Calculated properties

Q: What does r²SCAN ΔSCF on r²SCAN+rVV10 geometries give for an N atom (in C16H41HfN4; bonded to H, 2 C and Hf; donating an H bond to O) of reacted Hf(NEt2)4 (turned into C16H41HfN4 (with H from the slab, on O)) on α-cristobalite SiO2(101) surface with 4.9 single silanol groups per nm² (adsorbate coverage of 0.61 per nm²) (remark: its lab check passed, but had no case like this; other products may be lower)?
A: The EB(N 1s) (adsorbate-free surface E_vac = 0, calibrated to one experimental line) is 404.75 eV.